DFT results

r²SCAN gives a regular Ge-Ge bond with added 2 F near the interface of nitrided GeO2 on Ge(001) (1.1 Å into the Ge from interface 2) (remark: one site in one model; not checked against measurements) a binding energy (positive if bound) relative to 2 separate atoms of interstitial F 7.0 Å into the Ge (Fermi level at the VBM of Ge) of 2.02 eV, a binding energy (positive if bound) relative to 2 separate atoms of interstitial F 7.0 Å into the Ge (Fermi level at mid-gap of Ge) of 1.75 eV and a binding energy (positive if bound) relative to 2 separate atoms of interstitial F 7.0 Å into the Ge (Fermi level at the CBM of Ge) of 1.49 eV.